Simulation summary

| formula | symmetry | system | theory | largest persistent d-electron local moment in the paramagnet [Bohr magnetons] | maximum instantaneous local moment of a d shell [Bohr magnetons] |
|---|---|---|---|---|---|
| ZrMn4In | F-43m | Sc substituting for Zr, 1 in 4 | PBEsol+DMFT | 3.140 | 3.414 |